Calculated properties

tetragonal WHfO5 (I4mm, no. 107) by DFT (PBEsol) => mean atomic volume 19 Å³ per atom
HT-clinoenstatite magnesium metasilicate by DFT (PBEsol) => average electron effective mass 0.42 m_e
orthorhombic ordered KCl0.75Br0.25 (Pmmm, no. 47), +2.4% equibiaxial strain in (010), other strain components zero by DFT-LDA => mean nearest-neighbor separation 3.215 angstrom, shortest K nearest-neighbour distance 3.196 angstrom, longest K–neighbour distance in the first coordination sphere 3.804 angstrom
PbCdO2, free-standing 2D crystal, -2% in-plane biaxial strain by MS2 => average electron effective mass 0.81 m_e
monoclinic ordered Si0.5Ge2.5N4 (Pm, no. 6), biaxially strained by +2.4% in the (001) plane by CHGNet 0.3.0 (machine-learned potential) => E_strain 9.283 meV/atom, average in-plane normal stress (+ tensile, − compressive) 4.997 GPa
ScTaO4 (P-4m2) by DFT (PBEsol) (remark: doubtful: it includes the strain energy of another functional's geometry) => heat of formation -3.2 eV/atom
rhombohedral ordered NiGe0.25Si0.75 (R3, no. 146), under uniaxial strain of +2.4% in the [1-100] direction by SCAN => density of states within about 0.2 eV of the Fermi energy 0.316 states/eV per atom
indium antimonide by SCAN => calculated band gap 0.0 eV [observed: band gap = 0.17 eV (zincblende, 300 K)]
FeSb3 (Im-3) by r2SCAN meta-GGA (remark: without LO-TO splitting) => top zone-centre optical mode 268 cm-1
monoclinic VWSe4 (P2_1/c, no. 14), NSP calculation by RPBE (remark: doubtful: it includes the strain energy of another functional's geometry) => relative energy vs. FM start 135.4 meV per V atom
WN (P63mc), +4.5% shear strain between [0001] and [1-100] by r2SCAN meta-GGA => density of states within about 0.2 eV of the Fermi energy 0.668 states/eV per atom, mean Fermi speed 3.820 10⁵ m/s, E_strain 4.951 meV/atom, τ_shear 2.949 GPa
InGaSeTe (R3m), +3% biaxial strain in the (0001) plane, other dimensions held by PBE+D3(BJ) => mean nearest-neighbor separation 2.674 angstrom, shortest Se nearest-neighbour distance 2.702 angstrom, longest Se–neighbour distance in the first coordination sphere 2.702 angstrom
trigonal ordered Sn0.25Ge0.75 (P3m1, no. 156), +1.6% equibiaxial strain in (0001), other strain components zero by DFT (PBEsol) => density of states within about 0.2 eV of the Fermi energy 0.089 states/eV per atom, E_strain 5.589 meV/atom, average in-plane normal stress (+ tensile, − compressive) 2.211 GPa
Ag5CuSn2 (Pm), -1% uniaxial strain along [010] by r2SCAN meta-GGA => density of states within about 0.4 eV of the Fermi energy 0.254 states/eV per atom, E_strain 0.395 meV/atom, σ (uniaxial, tension positive) -0.914 GPa
wurtzite zinc telluride by DFT (PBEsol) => G_VRH 23.57 GPa, VRH-averaged elastic modulus E 61.42 GPa, elastic modulus C11 86.05 GPa, elastic modulus C12 39.27 GPa, elastic modulus C13 28.85 GPa [observed: ZnTe (F-43m): shear modulus = 23.5 GPa; ZnTe (zincblende, F-43m): Young's modulus = 64 GPa (isotropic polycrystal average)]
α-quartz silica (P3_221, no. 154) by PBE+D3(BJ) (remark: doubtful) => harmonic mean of the directional hole effective masses 3.083 m_e